Computed values

Calculations on SrPtAl2 intermetallic (space group P21/m) with r2SCAN meta-GGA yield an E_form of -0.9 eV atom⁻¹.
With GGA-PBEsol, we obtain for Pd5Sn intermetallic (space group Pmmn) a volume per atom of 15 Å^3/atom.
With rVV10, we obtain for C3H20N4O10 (space group Fmm2) (at 2 GPa) an effective mass of electrons of 0.63 m_0.
With OFR2, we obtain for Mg4Au8Al3Si (space group Pm-3m) an average DOS within approximately ±0.4 eV of the Fermi level of 0.296 states/eV per atom.
With GGA-PBEsol, we obtain for PtV (space group P4/mmm) (on the lattice of PtMn) an avg. NN distance rNN of 2.684 angstrom and a mean bond length between the V site and its 12 nearest neighbours of 2.703 angstrom.
With r2SCAN meta-GGA, we obtain for Fe2CoPd intermetallic (space group Cmmm) (+0.5% biaxial strain in the (001) plane) a magnetization M of 2.0 μB per atom.
With r2SCAN meta-GGA, we obtain for Sc3Ga2Al3P8 (scandium gallium aluminum phosphide) (space group Cmm2) (+0.8% biaxial strain in the (001) plane) a calculated Eg^dir of 1.215 eV.
Calculations on CdCu2SiTe3S (space group Pc) with r2SCAN meta-GGA yield a volume per atom of 26 Å^3/atom.
Calculations on CaLaAuGa intermetallic (space group F-43m) with GGA-PBEsol yield a C44 of 33.05 GPa, a VRH Poisson's ratio of 0.323, a longitudinal acoustic velocity (polycrystalline average) of 3.522 km/s, a polycrystalline shear wave velocity of 1.803 km/s and a θD from elastic constants of 206.5 K.
Calculations on LaAlF6 (lanthanum aluminum fluoride) (space group Fm-3m) with DD-RSH-CAM yield a calculated Eg of 14.1 eV.
With HSE06 hybrid DFT, we obtain for SbGaO3 (space group Cm) an E_form of -1.6 eV atom⁻¹.
Calculations on MoRh8 intermetallic (space group I4/mmm) with r2SCAN meta-GGA yield a unit-cell parameter a of 8.106 angstrom, a lattice constant c of 3.817 angstrom, a ρ_calc of 12.17 g/cm^3 and an avg. NN distance rNN of 2.664 angstrom.